Computed values

* MoWAl (I4mm, no. 107): HSE06 hybrid DFT calculated band gap 0.00 eV